Simulation summary

Ti5Si3 (P63/mcm), F trapped at a vacancy of Si by DFT (r2SCAN) (remark: not checked against measurements) => log₁₀ cv for 50% F trapping at 100 °C (cv in vacancies per host atom) -3.2, log₁₀ cv for 50% F trapping at 400 °C (cv in vacancies per host atom) -2.3, log₁₀ cv for 50% F trapping at 800 °C (cv in vacancies per host atom) -1.9
tantalum diboride (TaB₂) (P6/mmm), F trapped at a vacancy of B by RPBE on rescaled r²SCAN geometries (remark: not checked against measurements; the real crystal is probably full of vacancies, unlike this ideal one) => log₁₀ cv for 50% F trapping at 100 °C (cv in vacancies per host atom) -24.8, log₁₀ cv for 50% F trapping at 400 °C (cv in vacancies per host atom) -14.1, log₁₀ cv for 50% F trapping at 800 °C (cv in vacancies per host atom) -9.1